Computed values

galenobismutite (PbBi2S4), temperature: 300 | Boltzmann equation in PET-OMAD, on a structure that the potential relaxed and DFT didn't | fractional contribution of the wave-like channel to κ_ph at T = 300 K from the BTE using a machine-learning potential (MLP): 41 % | relative contribution of four-phonon processes to the scattering of heat-carrying modes at 300 K, from the Boltzmann transport equation with a machine-learned potential: 14 % | phonon mean-free-path at a normalised accumulated thermal conductivity of 0.5 at 300 K (Peierls–Boltzmann equation, ML interatomic potential): 5.9 nm
tetragonal BaAg2Hg2O4 (P4/nbm, tetragonal), temperature: 300 | Boltzmann equation in PET-MAD, on a structure that the potential relaxed and DFT didn't | fractional contribution of the wave-like channel to κ_ph at T = 300 K from the BTE using a machine-learning potential (MLP): 15 % | relative contribution of four-phonon processes to the scattering of heat-carrying modes at 300 K, from the Boltzmann transport equation with a machine-learned potential: 11 % | phonon mean-free-path at a normalised accumulated thermal conductivity of 0.5 at 300 K (Peierls–Boltzmann equation, ML interatomic potential): 12.3 nm
rhombohedral TmAuS2 (R-3m, rhombohedral), temperature: 300 | Boltzmann equation in PET-OMat, on a structure that the potential relaxed and DFT didn't | fractional contribution of the wave-like channel to κ_ph at T = 300 K from the BTE using a machine-learning potential (MLP): 1 % | relative contribution of four-phonon processes to the scattering of heat-carrying modes at 300 K, from the Boltzmann transport equation with a machine-learned potential: 21 % | phonon mean-free-path at a normalised accumulated thermal conductivity of 0.5 at 300 K (Peierls–Boltzmann equation, ML interatomic potential): 52.1 nm
rhombohedral Rh2S3 (R-3c, rhombohedral), temperature: 300 | Boltzmann equation in PET-MAD, on a structure that the potential relaxed and DFT didn't | fractional contribution of the wave-like channel to κ_ph at T = 300 K from the BTE using a machine-learning potential (MLP): 1 % | relative contribution of four-phonon processes to the scattering of heat-carrying modes at 300 K, from the Boltzmann transport equation with a machine-learned potential: 3 % | phonon mean-free-path at a normalised accumulated thermal conductivity of 0.5 at 300 K (Peierls–Boltzmann equation, ML interatomic potential): 88.3 nm
tetragonal NaLaO2 (I41/amd, tetragonal), temperature: 300 | Boltzmann equation in PET-MAD, on a structure that the potential relaxed and DFT didn't | fractional contribution of the wave-like channel to κ_ph at T = 300 K from the BTE using a machine-learning potential (MLP): 7 % | relative contribution of four-phonon processes to the scattering of heat-carrying modes at 300 K, from the Boltzmann transport equation with a machine-learned potential: 18 % | phonon mean-free-path at a normalised accumulated thermal conductivity of 0.5 at 300 K (Peierls–Boltzmann equation, ML interatomic potential): 30.8 nm
K2TlSb2 (Pnma), temperature: 300 | Boltzmann equation in PET-MAD, on a structure that the potential relaxed and DFT didn't | fractional contribution of the wave-like channel to κ_ph at T = 300 K from the BTE using a machine-learning potential (MLP): 37 % | relative contribution of four-phonon processes to the scattering of heat-carrying modes at 300 K, from the Boltzmann transport equation with a machine-learned potential: 17 % | phonon mean-free-path at a normalised accumulated thermal conductivity of 0.5 at 300 K (Peierls–Boltzmann equation, ML interatomic potential): 8.1 nm
tetragonal SrBe2As2 (I4/mmm, tetragonal), temperature: 300, grain: 50 | Boltzmann equation in PET-MAD, on a structure that the potential relaxed and DFT didn't | fractional contribution of the wave-like channel to κ_ph at T = 300 K from the BTE using a machine-learning potential (MLP): 2 % | relative contribution of four-phonon processes to the scattering of heat-carrying modes at 300 K, from the Boltzmann transport equation with a machine-learned potential: 15 % | phonon mean-free-path at a normalised accumulated thermal conductivity of 0.5 at 300 K (Peierls–Boltzmann equation, ML interatomic potential): 16.8 nm | κ_l,avg (grain size 50 nm, 300 K, MLIP-BTE): 5.34 W/(m·K)
hexagonal BaCeN2 (P63/mmc, hexagonal), temperature: 300 | Boltzmann equation in PET-OMat, on a structure that the potential relaxed and DFT didn't | fractional contribution of the wave-like channel to κ_ph at T = 300 K from the BTE using a machine-learning potential (MLP): 13 % | relative contribution of four-phonon processes to the scattering of heat-carrying modes at 300 K, from the Boltzmann transport equation with a machine-learned potential: 8 % | phonon mean-free-path at a normalised accumulated thermal conductivity of 0.5 at 300 K (Peierls–Boltzmann equation, ML interatomic potential): 5.9 nm